| Compound | System | Method | Remark | Result |
|---|---|---|---|---|
| AlMe2Cl adsorbed on dried amorphous SiO2, with strained, exposed Si and 1.4 free OH per nm² | molecularly adsorbed at 0.69 per nm² | rev-vdW-DF2//r²SCAN+rVV10 | the same calculation in r2SCAN+rVV10 missed its lab check; one small patch, and a learned potential made the glass; the surface is metastable, as it has a lower form; at best metastable, as a reacted form is lower in r2SCAN+rVV10 | adsorption energy relative to ½ [AlMe2Cl]2 -0.96 eV |
| acid ionization [Si(C$_6$H$_5$O$_2$)(OH)$_3$](aq) ⇌ H⁺(aq) + [Si(C$_6$H$_4$O$_2$)(OH)$_3$]⁻(aq) | ligand, in any protonation state: catecholate | PBE0-D3(BJ)/SMD//B3LYP-D4 with no outer waters and a literature proton hydration energy | the same calculation in ωB97M-V/SMD missed its lab check; the method's mean absolute error on like measurements is 4.1 log units | acidity constant pK_a at 25 °C 5.4 |